First-principles data

Task: estimate the RPBE//rev-vdW-DF2 result for Mo(C6H6) on Si-terminated tetragonal MoSi2(112) (remark: the same calculation in rev-vdW-DF2 missed its lab check).
Answer: formation energy, ΔE_form, using solid Mo, CH4 gas and H2 gas as references 6.07 eV

Task: estimate the optB88-vdW//rev-vdW-DF2 result for Mo(CH3NCH2)(N(CH3)2)3 adsorbed on Mo(110) precovered with 9.1 C per nm² (1.75 nm² cell) (remark: the same calculation in rev-vdW-DF2 missed its lab check on clean surfaces; the surface itself rearranges; the layer has a lower arrangement that the search missed; may include a further rebuilding of the surface).
Answer: reaction energy to form it from solid molybdenum and gaseous CH4, NH3 and H2 4.70 eV and weakening of adsorption relative to the clean surface (positive if weaker) 0.25 eV

Task: estimate the HISS result for V_O defect in the interface region of a-ZrO2 on a-Al2O3 (interface 1, depth 0.9 Å into a-Al2O3, CN(Al) = 2, CN(Zr) = 1, Fermi energy at the a-ZrO2 VBM, molecular O2 as reference) (remark: one site in one model; includes a wider rearrangement of the stack; not converged with the cell's size; a lower structure may be missing; not checked against measurements).
Answer: E^f (q = +2) -2.94 eV

Task: estimate the RPBE//rev-vdW-DF2 result for Ni(CH3N(CH2)CH2CH(CH3)O) on the Ni(111) surface (remark: the same calculation in rev-vdW-DF2 missed its lab check).
Answer: formation energy relative to Ni(s), CH4(g), NH3(g), H2O(g) and H2(g) 7.08 eV

Q: What does optB88-vdW//rev-vdW-DF2 give for atomic C adsorbed on Al-terminated θ-CuAl2(001) precovered with 10.9 O per nm² (A = 1.46 nm²) (remark: the same calculation in rev-vdW-DF2 missed its lab check on clean surfaces; the surface itself rearranges; the layer rearranges into a higher form than its reference, and a lower one may exist; the layer has a lower arrangement that the search missed; may include a further rebuilding of the surface)?
A: The ΔE_form (ref. CH4(g) and H2(g)) is 1.43 eV and the weakening of adsorption relative to the clean surface (positive if weaker) is -0.40 eV.

Task: estimate the rev-vdW-DF2 result for Co(C2H5)Cl adsorbed on Co(0001) (remark: this method missed its lab check).
Answer: reaction energy to form it from solid cobalt and gaseous CH4, HCl and H2 0.49 eV

Task: estimate the r2SCAN+rVV10//rev-vdW-DF2 result for CHCHCCH adsorbed on Rh(111) (remark: the same calculation in rev-vdW-DF2 missed its lab check; the slab's lower magnetic state isn't used).
Answer: ΔE_form (ref. CH4(g) and H2(g)) 4.16 eV

Q: What does DD-PBE0 give for F on O's site in amorphous Ga-Zn oxide (Ga:Zn = 1:1) (at an O site originally bonded to Ga at 1.79 Å, Zn at 1.90 Å, Zn at 1.95 Å, Fermi level at the conduction band minimum, against ½F2 and ½O2) (remark: a learned potential made the glass; not checked against measurements; one site in one model)?
A: The defect formation energy E^f[X^q] for q = +1 is 0.23 eV.

Q: What does optB88-vdW//rev-vdW-DF2 give for P2 adsorbed on the Al/Ir termination of IrAl(110) (remark: the same calculation in rev-vdW-DF2 missed its lab check; an adsorbate's atoms are at most weakly bonded to each other)?
A: The ΔE_form (ref. PH3(g) and H2(g)) is -2.46 eV.

Task: estimate the rev-vdW-DF2 result for Ru(10-11) with adsorbed CHNH2 (remark: this method missed its lab check).
Answer: energy of formation from CH4(g), NH3(g) and H2(g) 0.21 eV

Task: estimate the r2SCAN+rVV10//rev-vdW-DF2 result for CH3N surface species on a NiSi2(111) slab with silicon termination (remark: the same calculation in rev-vdW-DF2 missed its lab check).
Answer: energy of formation from CH4(g), NH3(g) and H2(g) 1.61 eV

Q: What does RPBE//rev-vdW-DF2 give for SiHOC(CF3)(CHC(CF3)(O))/Cu(111) (remark: the same calculation in rev-vdW-DF2 missed its lab check)?
A: The formation energy referenced to gas-phase H2O, CH4, SiH4, HF and H2 is 12.67 eV.

Q: What does DD-PBE0 give for F_i in low-density a-InGaZnO4 (ρ = 5.24 g/cm³) (average over sites, Fermi energy at the conduction band bottom, with respect to ½F2) (remark: a learned potential made the glass; not checked against measurements)?
A: The defect formation energy E^f[X^q] for q = -1 is -3.84 eV.

Task: estimate the r2SCAN+rVV10//rev-vdW-DF2 result for Ti(NH)I adsorbed on N/Ti-terminated TiN(100) (remark: the same calculation in rev-vdW-DF2 missed its lab check).
Answer: reaction energy to form it from solid titanium and gaseous HI, NH3 and H2 -2.82 eV

Q: What does rev-vdW-DF2 give for star-C4 adsorbed on Ir(211) (star-C4: three bare carbon atoms around a fourth) (remark: this method missed its lab check; the surface itself rearranges)?
A: The ΔE_form (ref. CH4(g) and H2(g)) is 6.61 eV.

Q: What does DD-PBE0 give for O interstitial in amorphous In2O3 (at a site where it rests at charge 0 as a peroxide ion, with O bonded to In at 2.22 Å, In at 2.28 Å, In at 2.34 Å, and O bonded to In at 2.15 Å, In at 2.51 Å, Fermi level at the conduction band minimum, against ½O2) (remark: a learned potential made the glass; not checked against measurements, and a related check on crystals missed; a single hole may be bound too weakly; one site in one model)?
A: The defect formation energy E^f[X^q] for q = -1 is 0.01 eV.

Task: estimate the HSE06 (relaxed in HSE06) result for F on O's site in amorphous In-Zn oxide (In:Zn = 2:1) (at an O site originally bonded to In at 2.11 Å, In at 2.14 Å, In at 2.16 Å, Zn at 2.39 Å, Fermi level at the conduction band minimum, against ½F2 and ½O2) (remark: a learned potential made the glass; not checked against measurements; one site in one model; includes a lasting rearrangement of the glass).
Answer: defect formation energy E^f[X^q] for q = -1 0.00 eV

Q: What does r2SCAN give for N on O's site in amorphous Ga-Zn oxide (Ga:Zn = 5:1) (at an O site originally bonded to Ga at 1.81 Å, Ga at 1.84 Å, Zn at 2.08 Å, Fermi level at the conduction band minimum, against ½N2 and ½O2) (remark: a learned potential made the glass; not checked against measurements, and a related check on crystals missed; one site in one model)?
A: The defect formation energy E^f[X^q] for q = +1 is 6.37 eV and the defect formation energy E^f[X^q] for q = -1 is 3.55 eV.

Task: estimate the RPBE//rev-vdW-DF2 result for AlH2Cp adsorbed on Al/Sc-terminated Al3Sc(111) (remark: the same calculation in rev-vdW-DF2 missed its lab check; some starts fell apart, so it may be short-lived).
Answer: formation energy (against AlH2Cp(g)) -0.73 eV and formation energy, ΔE_form, using solid Al, CH4 gas and H2 gas as references 6.43 eV

Task: estimate the r2SCAN+rVV10//rev-vdW-DF2 result for CH3NC adsorbed on the Al/Co termination of CoAl(110) (remark: the same calculation in rev-vdW-DF2 missed its lab check; the slab's lower magnetic state isn't used).
Answer: energy of formation from CH4(g), NH3(g) and H2(g) 2.13 eV

Task: estimate the rev-vdW-DF2 result for RuH2(PF3) adsorbed on Al-terminated RuAl(100) precovered with 7.4 Al per nm² (1.07 nm² cell) (remark: this method missed its lab check on clean surfaces).
Answer: reaction energy to form it from solid ruthenium and gaseous HF, PH3 and H2 -4.11 eV and weakening of adsorption relative to the clean surface (positive if weaker) -0.72 eV

Q: What does r2SCAN+rVV10//rev-vdW-DF2 give for W(110) with adsorbed W(C2H5)Cl4 (remark: the same calculation in rev-vdW-DF2 missed its lab check; some starts fell apart, so it may be short-lived)?
A: The reaction energy to form it from solid tungsten and gaseous CH4, HCl and H2 is -4.57 eV.

Q: What does DD-PBE0 give for a single N-for-O substitution in an amorphous oxide with cation composition In:Ga:Zn = 2:1:1 (O site whose first shell was In at 2.10, 2.17, 2.19 and 2.38 Å, electron chemical potential at the CBM, atomic chemical potentials set by ½N2 and ½O2) (remark: a learned potential made the glass; not checked against measurements, and a related check on crystals missed; one site in one model; includes a lasting rearrangement of the glass)?
A: The defect formation energy E^f[X^q] for q = +1 is 6.05 eV.

Q: What does HSE06 give for N occupying the oxygen site in a-Ga2O3 (O site with O–Ga bonds of 1.90, 1.90 and 1.98 Å before defect formation, ε_F at the CBM, μ = ½E(N2) and ½E(O2)) (remark: a learned potential made the glass; not checked against measurements, and a related check on crystals missed; one site in one model)?
A: The defect formation energy E^f[X^q] for q = +1 is 6.85 eV and the defect formation energy E^f[X^q] for q = -1 is 2.92 eV.